First-principles data

r2SCAN+D3(BJ) predicts that HfTi4S10 (P-3m1) (+3% biaxial strain in the (0001) plane, other dimensions held) has an elastic strain energy of 18.41 meV/atom and an average of the two in-plane principal stresses (tension taken as positive) of 4.990 GPa.
PET-OMAD-S (machine-learned potential) predicts that SnPb4S2Te3 (I4mm) (under biaxial strain of -1.6% in the (001) plane) has an elastic strain energy of 6.546 meV/atom and an average of the two in-plane principal stresses (tension taken as positive) of -2.286 GPa.
PET-MAD-S 1.6 (machine-learned potential) predicts that Ta4VWMn2 (P4/mmm) (under biaxial strain of +3% in the (001) plane) has an elastic strain energy of 37.45 meV/atom and an average of the two in-plane principal stresses (tension taken as positive) of 12.35 GPa.
CHGNet 0.3.0 (machine-learned potential) predicts that YWF6 (Fm-3m) (-0.5% biaxial strain in the (001) plane) has an elastic strain energy of 0.568 meV/atom and an average of the two in-plane principal stresses (tension taken as positive) of -0.897 GPa.
DFT-PBEsol gives plattnerite (lead dioxide) (under biaxial strain of +2% in the (001) plane) an elastic strain energy of 4.602 meV/atom and an average of the two in-plane principal stresses (tension taken as positive) of 2.828 GPa.
MACE-MPA-0 (machine-learned potential) gives Ba2Pt4GeSb3 (P-4m2) (+2.4% biaxial strain in the (110) plane, other dimensions held) an elastic strain energy of 11.76 meV/atom and an average of the two in-plane principal stresses (tension taken as positive) of 2.992 GPa.
MS2 gives Rb3CoH6 (Fm-3m) (under biaxial strain of +1.2% in the (111) plane) an elastic strain energy of 0.528 meV/atom and an average of the two in-plane principal stresses (tension taken as positive) of 0.522 GPa.
rVV10 gives C18H4Cl4As4S4 (P-1) (uniaxially strained by -1.5% along [001]) an elastic strain energy of 0.314 meV/atom and a uniaxial tensile stress (negative in compression) of -0.383 GPa.
DFT-PBEsol gives dinickel germanide (P4/nmm) (under biaxial strain of -2% in the (001) plane) an elastic strain energy of 8.964 meV/atom and an average of the two in-plane principal stresses (tension taken as positive) of -6.085 GPa.
rev-vdW-DF2 predicts that As2SSe2 (R-3m) (uniaxially strained by +2.4% along [11-20]) has an elastic strain energy of 3.730 meV/atom and a uniaxial tensile stress (negative in compression) of 2.249 GPa.
PET-MAD-S 1.6 (machine-learned potential) gives Li2ZnTi3O8 (P213) (under biaxial strain of +1.6% in the (001) plane) an elastic strain energy of 2.761 meV/atom and an average of the two in-plane principal stresses (tension taken as positive) of 2.610 GPa.
WC gives hafnium germanate (Cmmm) (under biaxial strain of -3.6% in the (100) plane) an elastic strain energy of 50.78 meV/atom and an average of the two in-plane principal stresses (tension taken as positive) of -21.97 GPa.